Calculated properties

At the r2SCAN+rVV10 level, a (111)-oriented LiAcTe2 surface in Fm-3m (alt. termination) shows a surface energy per unit area of 0.45 J/m2.
According to HSE (33% exact exchange) with charged-cell correction, SnS, doped with 10^19.6 cm⁻³ Na, grown at 500 °C with anion share 0.8 has an acceptor ionization energy of 0.00140 eV.
According to PBE, H2N–Si(NH)–O–Si–CH3 dimers has a strain plus steric repulsion energy of 1.02 eV per dimer and an ionization potential (IP) of 3.33 eV.
At the r2SCAN level, CaBeH4 in I41/a shows a formation energy from the elements of -0.42 eV/atom.
At the r2SCAN level, B2 TiBe shows a formation energy from the elements of -0.16 eV/atom.
At the rev-vdW-DF2 level, LiSnOBr in P21/m shows a formation energy from the elements of -1.46 eV/atom.
According to r2SCAN+rVV10, Sr3IrC in Cmcm has an average volume per atom of 34.9 A^3/atom.
At the PBE level, a (110)-oriented CsCl-type CaPd surface shows a work function Φ of 3.14 eV.
According to the study of doping limits (r2SCAN, against HSE06's band edges), Sr3GaN3 in P63/m has a p-type Fermi-level pinning energy above the valence-band maximum of 1.01 eV and an n-type Fermi-level limit below EC of -1.60 eV.
According to our DFT code (PBEsol), Al2O3: the α-Al2O3(0001) surface with 1 F, 1 O and 1 H added, structure 36c0da has a ΔE vs. initial structure of 0.19 eV.
According to r2SCAN+D4, HgZnPo2O6 in R3 has a formation energy from the elements of -1.04 eV/atom.
At the r2SCAN level, Ba2ScO2(BO3) in Ima2 shows a formation energy from the elements of -3.21 eV/atom.
According to r2SCAN, TlBi2CuS4 in Cmc21 has a formation energy from the elements of -0.41 eV/atom.
At the r2SCAN, averaged at 300 K level, thorium(IV) tungstate (ThW2O8) in I-4 shows an average hole effective mass of 5.18 m₀.
According to r2SCAN+rVV10, CaPtBe in P21/c has a formation energy from the elements of -0.68 eV/atom.
At the r2SCAN+rVV10 level, a (11-21)-oriented surface of lithium aluminum disulfide (LiAlS2) in P3m1 shows a surface energy per unit area of 0.49 J/m2.
According to r2SCAN+rVV10, NiScThN3 in Imm2 has a net magnetization of 0.00 Bohr magnetons per atom.
At the DFT code (LDA) level, As solute in (001)-oriented Si (−4% strain) in contact with H at Δμ = −0.2 eV shows a γ of 0.460 J/m2, a surface-clearing potential of -1.00 eV, an averaged surface stress of 1.05 N/m, a phase-boundary distance of 0.028 eV and an energy change upon segregation ΔE_seg of -0.523 eV.
At the r2SCAN level, LiY2BCl2 in P-3m1 shows an average volume per atom of 20.3 A^3/atom.
At the DD-r2SCANH with spin-orbit coupling level, Ca2CdF6 in Immm shows a difference between the lowest direct and fundamental band gaps (E_dir − Eg) in DD-r2SCANH of 0.08 eV.
According to r2SCAN+rVV10, Tl8Sm7InSe16 in C2/m (without spin polarization) has an average volume per atom of 29.4 A^3/atom.
According to PET-OMat corrected by r2SCAN+rVV10, by classical dynamics, Na3ErCl6 in P21/c (remark: the mean slope of a curved Arrhenius plot) has a Na diffusion activation energy Ea (2% of Na sites vacant, MD with a DFT-corrected MLIP) of 0.40 eV.
At the Quantum ESPRESSO (PBE, equivalent core) level, the Cl–Si(O)–Si–H dimer at a strain of +0.5% shows a 2p core-level shift (CLS) of the left silicon atom of 1.23 eV and a Si 2p core-level shift of the right atom of 0.02 eV.
At the r2SCAN level, a (02-21)-oriented Li2Al3SbO8 surface in R-3m (remark: may be polar) shows a surface energy per unit area of 1.78 J/m2.